We ran r2SCAN on a substitutional nickel impurity at the vanadium site in tetragonal ZnV$_{2}$O$_{4}$ (1 out of 8) (remark: not the ground state; doubtful: the cell's symmetry or starting geometry may have kept it from a lower structure) and found that its substitution energy is 2.73 eV.
When a substitutional antimony impurity at the sulfur site in a sheet of SnS$_{2}$ (1 out of 24) is calculated with SevenNet-0 (machine-learned potential), the substitution energy is 0.99 eV.
When a substitutional cadmium impurity at the zinc site (site 1 of 3) in YbZn$_{11}$ (I4$_{1}$/amd) (1 out of 22) is calculated with r2SCAN, the substitution energy is 0.12 eV.
When Pb substituting for Ca in CaYSc2Se4 (P2/m) (1 in 4) is calculated with HSE06, the substitution energy is 3.93 eV.